Simulation summary

Calculations on a Zn atom (bonded to 4 O at 1.97 to 1.99 Å) in a-InGaZnO$_{4}$ cooled at a rate of 3 × 10¹² K/s (non-defective cell, melt-quench realization 8) with LAK on r2SCAN geometries (remark: such values missed their lab check; a learned potential made the glass) yield a quadrupole coupling C_Q of ⁶⁷Zn of -16.9 MHz.